DFT results

Q: What does MACE-MPA-0+D3(BJ) (machine-learned potential) give for the (110) surface of 3C-gallium phosphide (7.7 Å film)?
A: The surface energy γ is 0.99 J m⁻².
As measured, it has a surface energy of 0.94 J/m² ((110) face, fracture energy, fracture experiments).

Task: estimate the DFT (PBE) result for the (010) surface of demicheleite-(I) (BiSI) (Pnma) (6.2 Å film) (remark: doubtful: it includes the strain energy of another functional's geometry).
Answer: surface energy γ 0.44 J m⁻²